{"formula": "gaseous MnCp(NH2)", "case": "name: amido(cyclopentadienyl)manganese", "xc": "ωB97X-D3(BJ)", "energy of zero-point vibrations [eV]": 2.918}
{"formula": "hydrolytic Si–N scission mediated by aqueous HF in a Si(OH)3-N(SiH3)2 cluster representing silicon nitride", "case": "associative attack at 1 molar etchant, with 3 more water molecules included explicitly", "xc": "r2SCAN-D4/SMD//B3LYP-D4", "remark": "this method missed its lab check; in ωB97M-V/SMD it lies below a neighboring minimum, so is no barrier from that side", "Gibbs free energy ΔG at 25 °C of the second transition state, in which the Si–N bond breaks and H is transferred, referenced to infinitely separated reactants [kJ/mol]": 47.1}
{"formula": "TiCpCl3 adsorbed on Si-terminated C54-TiSi2(111) precovered with 7.3 CH3 per nm²", "case": "1.36 nm² cell", "xc": "RPBE//rev-vdW-DF2", "remark": "the same calculation in rev-vdW-DF2 missed its lab check on clean surfaces; the surface itself rearranges; the layer rearranges into a lower form than its reference; may include a further rebuilding of the surface", "surface binding energy of the adsorbate, Eb (negative if bound) [eV]": 0.29, "coverage-induced change in adsorption energy from the clean surface (positive if weaker) [eV]": -0.07}
{"formula": "polar orthorhombic (Pca21) Hf0.5Zr0.5O2 with La on 6.25% of the cation sites and compensating vacancies on 1.56% of the O sites", "case": "(111) epitaxial film, -1% biaxial strain, alloy modeled by one Hf15Zr15La2O63 SQS", "xc": "r2SCAN+rVV10", "ECN of O": 3.3, "mean bond length around O [angstrom]": 2.135}
{"formula": "pair of neutral Sr and Ba atoms in vacuum", "case": "vs. Ecm, classical scattering on the repulsive part of V(r), lowest state found", "xc": "scalar-relativistic Hartree-Fock", "remark": "not checked against measurements", "momentum-transfer cross section at 100 eV [Å²]": 6.32, "momentum-transfer cross section at 300 eV [Å²]": 3.73, "momentum-transfer cross section at 1000 eV [Å²]": 1.93, "momentum-transfer cross section at 3000 eV [Å²]": 1.02}
{"formula": "gas-phase reaction MgCp2(thf) → MgCp2 + THF", "case": "thf: tetrahydrofuran", "xc": "r2SCAN-D4//PBE0-D3(BJ)", "remark": "not checked against measurements", "enthalpy of bond dissociation at 298 K [kJ/mol]": 28.9}
{"formula": "atomic F adsorbed on α-cristobalite SiO2(101) with 4.9 single silanols per nm²", "case": "0.61/nm² coverage", "xc": "r2SCAN+rVV10", "remark": "at best metastable, as a reacted form is lower in r2SCAN+rVV10; a bond of the surface opens", "shortest bond length between an F atom of the adsorbate and an Si atom of the surface [angstrom]": 1.58}
{"formula": "low-density amorphous structure of InGaZnO4 at 5.53 grams per cubic centimetre", "case": "Ga atom (bonded to 4 O; 1.80 Å from the defect) at an O vacancy (charge +2; the missing O was bonded to 1 In, 1 Ga and 1 Zn; nearest metals Ga at 1.8 Å, Zn at 1.8 Å, In at 2.2 Å, Zn at 2.8 Å and Zn at 3.3 Å)", "xc": "r²SCAN", "remark": "such values missed their lab check; a learned potential made the glass", "⁷¹Ga quadrupole coupling C_Q (eQV_zz/h) [MHz]": 12.5, "electric field gradient asymmetry parameter": 0.71}
{"formula": "β-Si3N4(0001) with 6.0 NH2 and 6.0 NH per nm²", "case": "reaction Mo(CO)6 → Mo(CO)5* + CO (neutral ligand's displacement), 1.50 nm² cell", "xc": "rev-vdW-DF2//r2SCAN+rVV10", "remark": "not checked against measurements", "barrier height referenced to the adsorbed state [eV]": 1.40, "transition-state energy relative to the separated reactants [eV]": 1.08, "reverse barrier from the adsorbed products [eV]": 0.76, "effective energy barrier including the desorption step (largest climb from any state to any later state) [eV]": 1.40}
{"formula": "a-Al2O3 (7.2 OH/nm²)", "case": "reaction O-[C3H9Si]* + MoCp2H2 → O-MoH(C5H5)2* + [C3H9Si]H (MoCp2H2 = bis(cyclopentadienyl)dihydridomolybdenum) at a full inhibitor layer of (dimethylamino)trimethylsilane (bound by SiMe3(NMe2) + H* → SiC3H9* + C2H7N; 2.7 per nm²), less one molecule per cell,, 10 Pa gas pressure, 1.11 nm² cell", "xc": "transition-state theory on HSE06-D3(BJ)//r2SCAN+rVV10", "remark": "not checked against measurements; from a constrained structure, not a true saddle; one patch of a glass that a learned potential made; the slab has a lower form; with estimated vibrations", "lg(k/s⁻¹) for the reaction starting from the adsorbed state, 250 °C": -22.3}
{"formula": "tetragonal PbTiO3", "case": "P_Ti center", "xc": "r²SCAN", "distance between P and its nearest neighbor O in the +1 charge state [angstrom]": 1.53, "P off-site displacement, q = +1 [angstrom]": 0.47, "distance between P and its nearest neighbor O in the 0 charge state [angstrom]": 1.53, "P off-site displacement, q = 0 [angstrom]": 0.47, "distance between P and its nearest neighbor O in the -1 charge state [angstrom]": 1.59, "P off-site displacement, q = -1 [angstrom]": 0.42}
{"formula": "W(110) (clean surface)", "case": "reaction Mo(C6H6)2 → C12H11Mo* + H* (by C-H scission) at a full inhibitor layer of bis(dimethylamino)dimethylsilane (bound by SiMe2(NMe2)2 → SiC4H12N* + C2H6N*; 1.3 per nm²), in-plane cell area 1.48 nm²", "xc": "rev-vdW-DF2//r2SCAN+rVV10", "remark": "not checked against measurements; the inhibitors move aside, over an unknown barrier", "surface reaction barrier starting from the adsorbed state [eV]": 1.17}
{"formula": "the aqueous cleavage of the Si-H bond of SiH(SiH3)2-H (a cluster model of silicon) by OH⁻", "case": "no further explicit waters, etchant at 1 mol/L, associative path", "xc": "DLPNO-CCSD(T)/CBS//B3LYP-D4 plus ωB97M-V/SMD solvation", "remark": "this method missed its lab check; the change with temperature is unreliable; with so few waters the separated reactants lie too high, so the etchant seems too reactive", "log10 k (Eyring, per bond, k in s⁻¹, 80 °C, 1 M etchant)": 6.7}
{"formula": "Pt(111)/wz-ZnO(0001)/Pt(111) heterostructure under short-circuit conditions", "case": "8-cation-layer film, fcc Pt electrodes strained to the film's lattice, monodomain, sharp interfaces", "xc": "self-consistent HSE06 on r2SCAN+rVV10 geometries", "remark": "not checked against measurements; carriers spilled into the film in r2SCAN+rVV10, so barriers and fields reflect a pinned band edge, not the interface; a hybrid is unreliable in the metal", "electric field in the film perpendicular to the interfaces (positive in the polarisation direction) [MV/cm]": 4.1}
{"formula": "gaseous N,N'-diisopropylacetamidine (HiPr-amd)", "case": "C atom (bonded to 3 H and C; C-C 1.53 Å; one of 2 alike), isolated gas-phase molecule", "xc": "r2SCAN on r2SCAN+rVV10 geometries", "ground-state partial charge on C from Bader analysis [e]": 0.00, "Bader charge of C with the core hole (hole charge included) [e]": -1.08, "peak-to-peak variation of the initial-state carbon 1s shift among like atoms [eV]": 0.31}
{"formula": "Ru(10-10) (clean surface)", "case": "reaction MoO2Cl2 → MoO2Cl* + Cl*, in-plane cell area 0.92 nm²", "xc": "r2SCAN+rVV10", "remark": "not checked against measurements; r2SCAN+rVV10's magnetism here may be an artefact; the path is probably at a poor site", "E(adsorbed products) − E(separated reactants) [eV]": -4.47}
{"formula": "4H-SiC", "sg": "P63mc", "case": "Mg on Si's site, 4H polytype, charge -1, spin 1/2, on the quasi-cubic site of Si, about Cs symmetry", "xc": "PBEsol on HSE06 geometries", "remark": "a mean over unlike nuclei or directions", "net unpaired spin on all carbon atoms combined [electrons]": 0.89, "net unpaired spin on all magnesium atoms combined [electrons]": 0.04, "net unpaired spin on all silicon atoms combined [electrons]": 0.07}
{"formula": "Si(100)-(2×1), with one OH and one H on each dimer, and every OH on the same side of the row", "case": "Cl atom (in Cl2MoO2; bonded to Mo; accepting an H bond from O; one of 2 alike) of reacted MoO2Cl2 (inserted into a surface Si-Si bond), coverage 0.85 per nm²", "xc": "r2SCAN on r2SCAN+rVV10 geometries", "remark": "other products may be lower; less sure, as electrons probably drifted into a level that the hole pulls down", "Bader charge of Cl with the core hole (hole charge included) [e]": 0.05, "extra electrons in the adsorbate's Bader volumes with the core hole relative to the ground state (overestimate of charge transfer)": 0.43}
{"formula": "breaking of the Si–C bond in Si(OH)3-CH2SiH3 (model cluster for SiC or SiCO) by aqueous HF", "case": "1 further explicit water, etchant at 1 mol/L, an alternative to the lowest path found, direct path with no adduct", "xc": "DLPNO-CCSD(T)/CBS//B3LYP-D4 plus ωB97M-V/SMD solvation", "remark": "this method missed its lab check", "Gibbs energy of activation at 25 °C taken as the largest increase from the reactants or any preceding minimum [kJ/mol]": 189.0}
{"formula": "polar orthorhombic (Pca21) Hf0.5Zr0.5O2 with Mn on 3.12% of the cation sites and compensating vacancies on 1.56% of the O sites", "case": "all stresses relaxed to zero, one SQS model Zr16Hf15MnO63, homogeneous (not domain-wall) switching with polar and spacer layers swapped", "xc": "r2SCAN+rVV10", "remark": "this method missed its lab check; another path to the same state is lower; real films switch at far lower fields", "homogeneous-switching coercive field from the path's steepest slope, forward [MV/cm]": 17.2, "backward intrinsic coercive field (maximum-slope estimate from the switching path) [MV/cm]": 14.7}
{"formula": "the reaction NCCN* → 2 CN* on Mo(110)", "xc": "optB88-vdW//rev-vdW-DF2", "remark": "not checked against measurements", "reaction energy with each species adsorbed separately [eV]": -1.10}
{"formula": "O-atom transfer Ni(CO)3(g) + N2O(g) → NiO(CO)3(g) + N2(g)", "xc": "transition-state theory with Eckart tunneling on CCSD(T)//ωB97X-D3(BJ)", "remark": "the same calculation in ωB97M-V missed its lab check on rates; needs a change of spin, so may be far slower; a far lower saddle may exist; a path in another spin may be far faster; its basis overbinds saddles with such heavy atoms, so the barrier is probably too low", "log10 of the high-pressure-limit rate constant (cm³ molecule⁻¹ s⁻¹) for the triplet pathway at 100 °C": -44.9, "log10 of the high-pressure-limit rate constant (cm³ molecule⁻¹ s⁻¹) for the triplet pathway at 200 °C": -38.0, "log10 of the high-pressure-limit rate constant (cm³ molecule⁻¹ s⁻¹) for the triplet pathway at 300 °C": -33.4, "log10 of the high-pressure-limit rate constant (cm³ molecule⁻¹ s⁻¹) for the triplet pathway at 400 °C": -30.2}
{"formula": "gaseous Au(CNMe)", "case": "name: (methyl isocyanide)gold", "xc": "PBE0-D3(BJ)//ωB97X-D3(BJ)", "remark": "not checked against measurements", "ionization energy without geometry relaxation [eV]": 6.44, "adiabatic ionization energy [eV]": 6.33, "EA_ad (anion is a loosely bound fragment complex) [eV]": 1.56, "anion VDE (anion is a weakly bound complex of fragments) [eV]": 2.56}
{"formula": "slab model of the monoclinic ZrO2 (001) surface (P21/c, free-standing, 6 cation layers)", "case": "uncovered surfaces", "xc": "r2SCAN+rVV10", "remark": "not checked against measurements", "E_surf (mean of both faces) [J/m^2]": 1.82, "total energy relative to the bulk m-phase (P21/c) [meV per cation]": 509.8, "magnitude of the vacuum potential step across the slab [eV]": 0.00}
{"formula": "aminated monoclinic HfO2(001), with 3.8 bridging NH2 and 3.8 bridging OH per nm²", "case": "surface Hf atom (bonded to 5 O and N, and to Br of the adsorbate; 1.2 Å below the adsorbate-free surface's top heavy atom) beside reacted HBr (split into Br (on Hf) and H (on O)), coverage 0.95 per nm²", "xc": "r2SCAN ΔSCF on r2SCAN+rVV10 geometries", "remark": "its lab check passed, but had no case like this; the surface is metastable, as it has a lower form; other products may be lower; less sure for a transition metal in a compound", "hafnium 4f7/2 core-electron binding energy shift (ΔCEBE) from the same level in the substrate [eV]": -0.20, "initial-state component of the Hf 4f7/2 binding energy shift with respect to the substrate line [eV]": -0.28, "core-hole screening contribution to the Hf 4f7/2 BE shift relative to the substrate signal [eV]": 0.08}
{"formula": "adsorbate-free cubic-phase TaN(100) with structural distortion", "case": "surface Ta atom (bonded to H and 5 N; 0.5 Å below the adsorbate-free surface's top heavy atom) beside reacted SiHMe3 (split into C3H9Si (on N) and H (on Ta)), adsorption density 0.65 nm⁻²", "xc": "r2SCAN+rVV10", "remark": "the thin slab distorts; the surface is metastable, as it has a lower form; other products may be lower", "Ta–H bond length [angstrom]": 1.79, "minimum Ta–N bond length [angstrom]": 2.24, "maximum Ta–N bond length [angstrom]": 2.35}
{"formula": "cubic zinc-blende Al0.75Sc0.25N with 12.5% of the cations substituted by La", "case": "relaxed lattice parameters and positions (zero stress), one Al30Sc12La6N48 SQS, no configurational averaging", "xc": "r2SCAN+rVV10", "remark": "not checked against measurements", "ΔE vs. wurtzite (B4) [meV per formula unit]": 88.5}
{"formula": "O vacancy holding one H in amorphous In-Zn oxide (In:Zn = 1:2)", "xc": "HISS", "remark": "a learned potential made the glass; not checked against measurements", "standard deviation over sites of the reaction energy per H for filling the vacancy from H2 gas, charge state 0 empty and +1 filled, Fermi level at the CBM [eV]": 0.39, "standard deviation over sites of the reaction energy per H for filling the vacancy from H2 gas, charge state +2 empty and +1 filled, Fermi level at the CBM [eV]": 0.48}
{"formula": "Gd–Si co-doped polar o-phase HfO2 (Pca2_1) with Gd on 6.25% and Si on 3.12% of cation sites, compensated by vacancies on 1.56% of O sites", "case": "stress-free, one Hf29Gd2SiO63 SQS, monodomain, 1 = long axis, 3 = polarization direction with fluorite as the nonpolar reference", "xc": "r2SCAN+rVV10", "remark": "not checked against measurements", "elastic stiffness coefficient c11 (Voigt notation) [GPa]": 353, "elastic stiffness coefficient c22 (Voigt notation) [GPa]": 383, "elastic stiffness coefficient c33 (Voigt notation) [GPa]": 389, "elastic stiffness coefficient c23 (Voigt notation) [GPa]": 129, "elastic stiffness coefficient c13 (Voigt notation) [GPa]": 118, "elastic stiffness coefficient c12 (Voigt notation) [GPa]": 139}
{"formula": "lone Au ad-atom on Ni(111)", "xc": "r2SCAN+rVV10", "remark": "this method missed its lab check on barriers", "ΔE_hop, easy direction [eV]": 0.099}
{"formula": "the reaction AlCl* → Al* + Cl* on Al/Ni-terminated NiAl(110)", "xc": "harmonic transition-state theory on rev-vdW-DF2", "remark": "this method missed its lab check on barriers; the saddle has no imaginary mode on a rigid slab", "base-10 logarithm of the forward reaction rate constant in s⁻¹ at 200 °C": 0.6, "base-10 logarithm of the forward reaction rate constant in s⁻¹ at 300 °C": 2.6, "base-10 logarithm of the forward reaction rate constant in s⁻¹ at 400 °C": 4.1, "log10 of the site-normalized backward rate constant in s⁻¹ at unit coverages, 300 °C": 12.1, "log10 of the reactive sticking probability at 300 °C": 0.0}
{"formula": "InGaZnO4 (R3m) with Hf on 25% of the Ga sites (3.1×10²¹ cm⁻³)", "case": "crystal with Ga and Zn in separate layers, periodic array of neutral dopants, at the undoped r2SCAN lattice, no spin-orbit coupling", "xc": "LAK on r2SCAN geometries", "remark": "the same calculation in HSE06 missed its lab check", "electron effective mass from the plasma frequency [m₀]": 0.633, "unscreened plasma frequency [eV]": 2.59}